Within HSE06 ΔSCF on r2SCAN geometries, an O atom (neighbours Ga at 1.84 Å (which has 4 O), Zn at 2.04 Å (5 O), In at 2.15 Å (5 O), In at 2.50 Å (5 O); 2.38 Å from the defect) at an O vacancy holding one H (charge +1; as H on metal; the missing O was bonded to 3 Ga and 1 Zn; nearest metals Ga at 2.1 Å, Zn at 2.2 Å, Ga at 2.4 Å, Ga at 2.5 Å and Ga at 3.1 Å) in amorphous InGaZnO4 with a low mass density of 5.53 g cm⁻³ (remark: not checked against measurements; a learned potential made the glass; the structure isn't a minimum in HSE06; without the cell's charged background, about 0.2 eV higher per unit of positive charge) is found to have an oxygen 1s core-level binding energy minus its mean value in the film without defects of 0.37 eV.

Within PBEsol ΔSCF on r2SCAN+rVV10 geometries, an O atom (in C5H10O2; bonded to H and C; accepting an H bond from O) of reacted tBuCOOH (turned into C6H13O2 (with CH3 from the slab, on Si)) on α-cristobalite SiO2(101) with OSiMe3 and OH coverages of 2.4 and 2.4 nm⁻² (at a coverage of 0.61/nm²) (remark: not checked against measurements; one of several forms of this termination; other products may be lower) is found to have a core-level O 1s binding-energy shift (relative to O bonded to H and C in gaseous tBuCOOH) of -1.87 eV.

Within r2SCAN ΔSCF, an O atom (neighbours Ga at 1.83 Å (which has 4 O), In at 2.10 Å (5 O), In at 2.13 Å (5 O); 3.0 Å from the defect) at an O vacancy holding one H (charge +1; as H on metal; the missing O was bonded to 3 In and 1 Ga; nearest metals Ga at 1.7 Å, In at 2.2 Å, In at 2.5 Å, Ga at 3.3 Å and In at 3.4 Å) in amorphous ternary oxide containing indium and gallium in a mole ratio of 3 to 1 (remark: not checked against measurements; a learned potential made the glass; without the cell's charged background, about 0.2 eV higher per unit of positive charge) is found to have an oxygen 1s core-level binding energy minus its mean value in the film without defects of 0.02 eV.

Within r2SCAN ΔSCF, an O atom (of a hydroxyl; neighbours Zn at 2.01 Å (which has 4 O), Zn at 2.09 Å (5 O), In at 2.21 Å (6 O); H at 0.974 Å; 0.97 Å from the defect) at interstitial H (charge +1; as a hydroxyl; nearest metals Zn at 2.3 Å, Zn at 2.5 Å, Zn at 2.5 Å, In at 2.6 Å and Ga at 2.7 Å) in amorphous 1:1:4 indium-gallium-zinc oxide (remark: a learned potential made the glass; without the cell's charged background, about 0.2 eV higher per unit of positive charge) is found to have an oxygen 1s core-level binding energy minus its mean value in the film without defects of 1.86 eV.

Mg on Hf's site in HfZrO4 (space group Pc) (polar orthorhombic phase, Hf and Zr in alternate (001) planes, charge -2, atom: O with 2 Zr at 2.07 to 2.21 Å, 1 Hf at 2.15 Å and 1 Mg at 2.29 Å, 2.3 Å from the defect) was studied in PBEsol ΔSCF on r2SCAN geometries (remark: such values missed their lab check), where its O 1s BE shift referenced to the same crystallographic site in the pristine host equals -0.76 eV and its O 1s BE shift referenced to the mean over O sites in the pristine host equals -0.53 eV.

Within PBEsol ΔSCF on r2SCAN+rVV10 geometries, an O atom (bonded to C and Si, and to Ru of the surface; one of 3 alike) of intact adsorbed Si(OEt)4 on clean Ru(0001) (at a coverage of 0.99/nm²) (remark: not checked against measurements; the hole is probably overscreened in this small cell) is found to have a core-level O 1s binding-energy shift (relative to O bonded to C and Si in gaseous Si(OEt)4, after adding the adsorbate-free surface's work function) of 0.64 eV.

A P dopant on a Hf site in m-hafnia (charge +1, atom: O with 1 P at 1.56 Å and 2 Hf at 2.26 to 2.27 Å, 1.6 Å from the defect) was studied in HSE06 ΔSCF on r2SCAN geometries (remark: such values missed their lab check), where its O 1s BE shift referenced to the same crystallographic site in the pristine host equals 2.26 eV and its O 1s BE shift referenced to the mean over O sites in the pristine host equals 2.00 eV.

Within LAK ΔSCF on r2SCAN geometries, an O atom (neighbours Zn at 1.92 Å (which has 4 O), In at 2.12 Å (5 O), In at 2.14 Å (6 O), In at 2.56 Å (6 O)) in amorphous In-Ga-Zn oxide (In:Ga:Zn = 2:1:1) (defect-free, quenched sample 2) (remark: not checked against measurements; a learned potential made the glass) is found to have an oxygen 1s core-level binding energy minus its mean value in the film without defects of -0.20 eV.